Simulation summary

## amorphous InGaZnO$_4$, O atom (bonded to 2 In, 1 Ga and 1 Zn; 3.81 Å from the defect) at interstitial H (charge -1; as H on metal; nearest metals Zn at 1.6 Å, Zn at 1.7 Å, In at 3.2 Å, In at 3.2 Å and Ga at 3.3 Å)
r2SCAN meta-GGA results
remark: not checked against measurements; a learned potential made the glass; usually not the lowest form at this charge; without the cell's charged background, about 0.2 eV higher per unit of positive charge; with the core hole its sign may differ
initial-state oxygen 1s core-electron binding energy minus its mean value in the film without defects: 0.50 eV
initial-state oxygen 1s core-electron binding energy minus that of the same atom without the defect: 0.04 eV

## amorphous ternary oxide containing indium and zinc in a mole ratio of 1 to 3, O atom (bonded to 2 In and 2 Zn; 2.99 Å from the defect) at an O vacancy holding two H (charge +2; as one H on metal and a hydroxyl; the missing O was bonded to 2 In and 2 Zn; nearest metals Zn at 1.8 Å, Zn at 2.3 Å, In at 2.5 Å, In at 2.6 Å and Zn at 2.8 Å)
r2SCAN meta-GGA results
remark: not checked against measurements; a learned potential made the glass; without the cell's charged background, about 0.2 eV higher per unit of positive charge; with the core hole its sign may differ
initial-state oxygen 1s core-electron binding energy minus its mean value in the film without defects: 0.18 eV
initial-state oxygen 1s core-electron binding energy minus that of the same atom without the defect: 0.00 eV